First-principles data

Formula & Space group & Case & Method & Remark & Result & observed \\
\hline
Br1 I1 Nb1 O1 & C2, No. 5 & - & DFT (LDA) & doubtful & m$_e$* 0.57 m_e & - \\
(100) O2 Zr1 surface & Pca2$_1$, No. 29 & 5.3 Å thick & RPBE & - & ionization potential (IP) 7.16 eV & - \\
(010) Ge2 Se1 Sn1 Te2 surface & Cm, No. 8 & 8.3 Å thick & PW91 & - & electron affinity (EA) 4.07 eV & - \\
Bi2Sb2TeSe5 & - & sheet & hybrid DFT (HSE06) & - & ionization potential (IP) 6.00 eV & - \\
ordered Sn$_{0.2}$Si$_{0.8}$C & R3m, No. 160 & - & PBE+D3(BJ) & - & calculated maximum gap around the Fermi energy 0.861 eV; calculated energy separation between the highest filled and lowest empty states 0.861 eV & - \\
Ga1 N3 Y2 & P3m1, No. 156 & O$_{\mathrm{N}}$ (next to 4 Y), 1 out of 12 & DFT-PBEsol & - & a-axis length 3.573 Å; cell parameter along the c axis 8.578 Å; average distance from the dopant site to its 4 nearest neighbors 2.253 Å; change in cell volume per atom 0.580 % & - \\
Ge1 Sb2 Te4 & R3m, No. 160 & Pb$_{\mathrm{Sb}}$ (site 1 of 2), 1 out of 8 & rev-vdW-DF2 & - & a-axis length 4.268 Å; cell parameter along the c axis 41.55 Å; average distance from the dopant site to its 6 nearest neighbors 3.186 Å; change in cell volume per atom 0.171 % & - \\
skippenite (Bi$_2$Se$_2$Te) & R$\bar{3}$m, No. 166 & - & r2SCAN+D3(BJ) & - & formation enthalpy -0.35 eV per atom & formation enthalpy = -0.265 eV/atom \\
Ag1 Co2 Cu2 & C2/m, No. 12 & - & DFT-PBEsol & - & total magnetic moment per atom 0.66 μ_B/atom & - \\
Pd1 Pt1 S4 & - & 2D sheet & DFT-PBEsol & - & a-axis length 3.523 Å; length of lattice vector b 6.098 Å; z$_{max}$ − z$_{min}$ of the atomic positions 2.454 Å & - \\
CuRh2Se4 & I41/amd & neutral Rh vacancy, 28-atom cell, from the pure elements & PET-OMat-S (machine-learned potential) & - & defect formation energy 2.35 eV & - \\
Cu1 In1 Te2 & P$\bar{4}$m2, No. 115 & 2D sheet, 2 monolayers & hybrid DFT (HSE06) & - & electron affinity (EA) 3.65 eV & - \\